Simulation summary

Compound  System  Method  Remark  In 3d core-level shift (CLS) from the mean In binding energy in the pristine film [eV]
amorphous form of InGaZnO4  In atom (with a share of the trapped electrons; neighbours O at 2.12, 2.14, 2.27 and 2.44 Å; nearest metal In at 2.81 Å; 1.73 Å from the defect) at an O vacancy (charge 0; the missing O was bonded to 2 In and 1 Zn; nearest metals In at 1.7 Å, In at 2.0 Å, Zn at 2.6 Å, Ga at 3.4 Å and Ga at 3.7 Å)  LAK ΔSCF on r2SCAN geometries  not checked against measurements; a learned potential made the glass  -0.18